Computed values

AlPS<sub>4</sub> (aluminum thiophosphate) [C2/m] by HSE06 => calculated 1L band gap 3.25 eV
FePtBr<sub>6</sub> [C2/c] by HSE06 => calculated 1L band gap 2.13 eV
Ba<sub>4</sub>RhAu [C2/c] by r2SCAN+rVV10 => calculated 1L band gap 0.00 eV
SmBrClF [R3m] by HSE06 (remark: 4f levels left out) => calculated 1L band gap 5.36 eV
Tm(OH)2Cl [Pnma] by HSE06 (remark: 4f levels left out) => calculated 1L band gap 5.79 eV
In<sub>3</sub>TeSe<sub>3</sub> [R-3] by HSE06 => calculated 1L band gap 0.07 eV
MnF<sub>4</sub> (manganese tetrafluoride) [P2<sub>1</sub>/c] by HSE06 => calculated 1L band gap 4.57 eV
InGaBi<sub>2</sub> [C2/m] by r2SCAN+rVV10 => calculated 1L band gap 0.00 eV
NbOBr2 [C2] by HSE06 => calculated 1L band gap 1.84 eV
NaSbBr<sub>4</sub> [C2/c] by HSE06 => calculated 1L band gap 3.57 eV
PdTe<sub>2</sub> (palladium ditelluride) [Cmce] by HSE06 => calculated 1L band gap 0.43 eV
AgBi2F12 [P-1] by HSE06 => calculated 1L band gap 2.94 eV
MgCr<sub>2</sub>F<sub>12</sub> [P-1] by HSE06 => calculated 1L band gap 2.79 eV
CaZnPI [R-3m] by HSE06 => calculated 1L band gap 1.96 eV
Ca<sub>2</sub>MnI<sub>6</sub> [R-3] by HSE06 => calculated 1L band gap 4.27 eV
SiP<sub>2</sub> (silicon diphosphide) [Pbam] by HSE06 => calculated 1L band gap 2.24 eV
TeS<sub>2</sub> (tellurium disulfide) [P-3m1] by HSE06 => calculated 1L band gap 1.06 eV
Ba<sub>8</sub>Rh<sub>3</sub>Pt [R-3m] by r2SCAN+rVV10 => calculated 1L band gap 0.00 eV
CuAsO<sub>4</sub> [C2/m] by r2SCAN+rVV10 => calculated 1L band gap 1.04 eV, calculated minimum direct band gap of the monolayer 1.45 eV
ZrSe<sub>3</sub> (zirconium triselenide) [Cmcm] by HSE06 => calculated 1L band gap 1.30 eV
CrTeSe [P2<sub>1</sub>/m] by r2SCAN+rVV10 => calculated 1L band gap 0.00 eV
CuCrP<sub>2</sub>S<sub>6</sub> (CCPS) [P2<sub>1</sub>/c] by HSE06 => calculated 1L band gap 2.37 eV
TaRhS<sub>4</sub> [Pmn2<sub>1</sub>] by HSE06 => calculated 1L band gap 1.11 eV
UO2F2 [R-3m] by HSE06 => calculated 1L band gap 5.10 eV